* B2 AlRu, As replacing Al (AsAl), site fraction 1/16: PBEsol density of states within about 0.4 eV of the Fermi level 0.667 states/eV per atom
* MoWO4 (Cm), isolated sheet, 2L: PBE+D3(BJ) calculated smallest direct gap 1.548 eV
* TaMoS4 (C2/m), sheet, 1 layer: rev-vdW-DF2 (remark: doubtful: it includes the strain energy of another functional's geometry) energy of formation -1.03 eV/atom
* MoTiSe2Te2 (P3m1), neutral Se-on-Te antisite defect (SeTe) (next to 3 Mo), vs. pure elements, 24 atoms/cell: PBE+D3(BJ) defect formation energy -0.55 eV
* HfZrGe2O8 (I-4), Ga substituting for Ge (site 2 of 2), 1 in 4: PBE net spin moment of the cell 1 μB, largest spin moment on one atom 0.117 μB
* ZrHfSeS3O2, isolated sheet: HSEsol (remark: doubtful) electron affinity 3.65 eV
* TaVTe4 (P2/m), isolated sheet, layer number N = 1: PBE+D3(BJ) density of states within about 0.2 eV of the Fermi level 0.507 states/eV per atom, spin polarisation near the Fermi level 7.97 %, largest spin moment on one atom 1.308 μB
* Fe2Ta (Fd-3m): PBEsol lattice constant a 6.702 Å
* (001)-oriented Cu3Ni2 surface (Immm), d_slab = 6.2 Å: MACE-MPA-0 (machine-learned potential) surface energy 1.60 J/m2
* Y2Sc2InN5 (C2/m), neutral Sc-on-Y antisite, 30-atom cell: PBEsol mean outward shift of the defect site's first shell of neighbours -0.071 Å, largest shift of a host atom 0.079 Å
* GaP, (110) film, about 10 Å thick, with N for the outermost P: PBEsol work function 4.94 eV
* Ga7Te10 (R32), Sn substituting for Ga (site 1 of 3), 1 in 14: SevenNet-l3i5 (machine-learned potential) substitution energy 0.44 eV
* (100)-oriented PdPtSi2 surface (Pmn21), d_slab = 7.1 Å: PBEsol surface energy 1.69 J/m2
* (001)-oriented scheelite-type WPbO4 surface (I41/a), d_slab = 9.2 Å: HSE06@PBE ionization energy 8.15 eV
* GeSb2Te4 (R-3m): PBE+rVV10L (remark: doubtful: it includes the strain energy of another functional's geometry) energy of formation -0.01 eV/atom; vs experiment: formation enthalpy -79.14 kJ/mol (layered tetradymite-like, 298 K, silver-saturated, extrapolated from 455-505 K, EMF of galvanic cells)
* (001)-oriented scheelite ThGeO4 surface, d_slab = 8.6 Å: LDA (remark: doubtful: it includes the strain energy of another functional's geometry) surface energy 1.22 J/m2
* ZnGaInO4 (R3m), neutral O vacancy defect (VO) (next to 1 Ga), +0.8% biaxial epitaxial strain on (0001) (ordered-phase indexing), 28-atom simulation cell: PBE calculated widest gap near the Fermi level 0.403 eV, calculated gap between filled and empty levels 0.301 eV; vs experiment: undoped ZnGaInO4 (phase not stated): band gap 3.4 eV
* CuFeMn6 (Pm-3): PBE (remark: doubtful) lattice constant a 4.423 Å
* Sn4Ge7Si (P3m1), neutral Sn vacancy defect (VSn) (site 2 of 4), vs. pure elements, 36 atoms/cell: PBEsol defect formation energy 1.75 eV
* (11-20)-oriented Al3NiPt surface (P3m1), d_slab = 8.2 Å: PBEsol work function 4.76 eV
* KO3Br (R3m), neutral K vacancy defect (VK), vs. pure elements, 45 atoms/cell: PBE defect formation energy 5.12 eV
* AlTlS2 (P63/mmc): mBJ calculated widest gap near the Fermi level 0.797 eV, calculated gap between filled and empty levels 0.797 eV
* InAl3O6 (R3), N substituting for O (3-fold site), 16.7% N: PBE0 calculated gap between filled and empty levels 3.259 eV, net spin moment of the cell 1 μB, largest spin moment on one atom 0.560 μB
* YVO4 (I41/amd), (100) surface, 7.1 Å film: PBEsol surface energy 0.56 J/m2
* SnNbS3Se (Cm), isolated sheet, layer number N = 1: r2SCAN+D3(BJ) work function 5.59 eV
* (11-20)-oriented Nb3ZrC4 surface (R-3m), d_slab = 6.4 Å: PET-OMAD-S (machine-learned potential) surface energy 3.32 J/m2
* (010)-oriented Bi4PO4Cl surface (C2/m), d_slab = 5.7 Å: PBEsol (remark: doubtful) work function 3.66 eV
* Sb6SeTe8 (Cm): PET-OMAD-S+D3(BJ) (machine-learned potential) bulk modulus 49 GPa
* LaGa2, (11-20) film, about 8 Å thick, with Ge for the outermost Ga: PBE calculated band gap 0.00 eV
* (010)-oriented Tl3AsSe2S surface (Cm), d_slab = 14.4 Å: PBE (remark: doubtful: it includes the strain energy of another functional's geometry) surface energy 0.15 J/m2
* Si2CGe (R3m), B replacing C (BC), site fraction 1/16: r2SCAN density of states within about 0.4 eV of the Fermi level 0.143 states/eV per atom
* TiHf3O8 (I-42m), neutral H interstitial defect (H_i), vs. pure elements, 24 atoms/cell: r2SCAN (remark: doubtful: it includes the strain energy of another functional's geometry) defect formation energy 2.23 eV